- CsCaH₃ in R3̄m, sodium on the calcium site, biaxially strained by -1% in the ordered crystal's own (111) plane, 1 out of 7: MACE-MPA-0+D3(BJ) (machine-learned potential) substitution energy 2.51 eV
- InGa₅Te₅Se, freestanding sheet: HSE calculated band gap 2.01 eV
- LiSi₂N₃(110) in Cmc2₁, 13.7-Å-thick slab: r²SCAN (remark: doubtful: it includes the strain energy of another functional's geometry) surface energy 1.91 J/m2
- GeSb2Te4, Sn substituting for Sb (site 1 of 2) in a sheet, 1 in 8: r²SCAN lattice constant a 4.235 Å, height between the outermost atoms 11.15 Å, mean distance from the doped site to its 6 nearest neighbours 3.104 Å, change in area per atom -0.413 %
- marcasite-type NiSb₂: GGA-PBEsol density of states within about 0.2 eV of the Fermi level 0.412 states/eV per atom
- CdZnS₂ in R3m, neutral cadmium vacancy (site 2 of 2), simulation box of 32 atoms: PBE+D3(BJ) calculated widest gap near the Fermi level 1.726 eV, calculated gap between filled and empty levels 0.000 eV
- SnGeO4 in Cmmm: HSE calculated band gap 3.23 eV
- CoNiSi₄ in C2/m: LDA density of states within about 0.4 eV of the Fermi level 0.190 states/eV per atom
- WGeSi, thin (110)-oriented layer, thickness ≈ 14 Å, Sn substituted for the outermost Ge: GGA-PBE work function 4.44 eV
- TiNbCN in R3m: r²SCAN density of states within about 0.4 eV of the Fermi level 0.333 states/eV per atom
- Mg₃ZnO₄ in R3̄m, fluorine on the oxygen site (next to 3 Mg and 3 Zn), 1 of 16 replaced: mBJ (remark: doubtful) net spin moment of the cell 0.125 μB, largest spin moment on one atom 0.013 μB
- Sc₃In₂N₅ in C2/m, lead on the indium site, 1 of 6 replaced: LDA (remark: doubtful: it includes the strain energy of another functional's geometry) substitution energy 2.42 eV
- MoGeSi(110) in I4mm, 6.9-Å-thick slab: BLYP (remark: doubtful: it includes the strain energy of another functional's geometry) surface energy 1.20 J/m2
- Cu₂S, thin (001)-oriented layer, thickness ≈ 8 Å, Li substituted for the outermost Cu: HSE electron affinity 2.17 eV
- In₂PSb(112̄0) in P3m1, 8.7-Å-thick slab: GGA-PBE ionization energy 4.94 eV
- GeSi5N8 in Pm, neutral Li interstitial, 28-atom cell: r²SCAN largest shift of a host atom 0.256 Å